Calculated properties

Formula & Space group & System & Functional & Remark & Electron affinity χ [eV] & experimental value \\
\hline
Na$_{5}$Cl$_{4}$Br & R$\bar{3}$m & (11$\bar{2}$0)-oriented surface, 4.0 Å thin film & DFT-PBEsol & - & 2.02 & - \\
CuPt-type Ga$_{2}$AsSb & - & (11$\bar{2}$0)-oriented surface, 8.3 Å thin film & DFT-PBEsol & - & 3.99 & - \\
PbF$_{2}$ & P4$_{1}$2$_{1}$2 & (001)-oriented surface, 12.1 Å thin film & optB86b-vdW & - & 2.36 & - \\
SiS$_{2}$ & P4$_{2}$/nmc & 2D sheet, 1L nanosheet & RPBE+D3 & - & 3.77 & - \\
w-BN & - & (11$\bar{2}$0)-oriented surface, 3.8 Å thin film & WC & - & 4.13 & BN (cubic, F-43m): electron affinity -0.3 eV \\
In2GaAlAs4 & Cm & (010) surface, 8.3 Å film & DFT-r2SCAN & - & 3.92 & - \\
monoclinic Ag$_{2}$CO$_{3}$ & - & (001)-oriented surface, 15.0 Å thin film & DFT-r2SCAN & - & 5.27 & - \\
InS & P$\bar{6}$m2 & 2D sheet, 4L & PBE0@PBE & - & 4.25 & - \\
HfSe$_{2}$ & P6$_{3}$/mmc & 2D sheet, 3L & DFT (LDA) & - & 5.93 & - \\
KBiS2 & R-3m & (11-20) surface, 8.3 Å film & DFT-r2SCAN & - & 2.17 & - \\
PbBrI & R3m & sheet, 2 layers & rev-vdW-DF2 & doubtful & 4.04 & - \\
HfTiO$_{4}$ & P2$_{1}$/m & (010)-oriented surface, 3.6 Å thin film & DFT-HSE06 & - & 3.46 & - \\
beta-CuAlO$_{2}$ & - & (100)-oriented surface, 7.8 Å thin film & PBEsol+U & - & 4.10 & - \\
GaAs & - & (110)-oriented surface, 8.1 Å thin film & DFT-PBE & - & 3.88 & electron affinity 4.07 eV (single crystal, (110) face, photoelectric threshold minus gap) \\
TiO$_{2}$ & P6$_{2}$22 & (10$\bar{1}$1)-oriented surface, 7.8 Å thin film & LAK & - & 4.36 & TiO2 (phase not stated): electron affinity 3.9 eV \\
As4Se3S3 & - & sheet & DFT-PBEsol & doubtful & 3.74 & - \\
Si & - & (110)-oriented surface, d$_{slab}$ = 9.7 Å, hydrogen termination & rev-vdW-DF2 & - & 3.56 & - \\
Mo2SeTe3 & P21/m & sheet, 2 layers & rev-vdW-DF2 & - & 3.96 & - \\
InGaPAs & P3m1 & (11-20) surface, 6.1 Å film & DFT-PBE & - & 4.35 & - \\
KAgBr$_{2}$ & P$\bar{3}$m1 & (10$\bar{1}$0)-oriented surface, 3.7 Å thin film & HSE06@PBE & - & 2.72 & - \\
InP & - & (110)-oriented slab, thickness t ≈ 13 Å & DFT-PBE & - & 4.17 & - \\
LaBiO$_{2}$I$_{2}$ & - & 2D sheet & TPSS & doubtful & 4.81 & - \\
SnSSe & Cm & sheet, 2 layers & PBE+D3(BJ) & doubtful & 5.18 & - \\
LiNbO3-type LiTaO$_{3}$ & - & (11$\bar{2}$0)-oriented surface, 7.7 Å thin film & DFT-PBEsol & - & 3.91 & - \\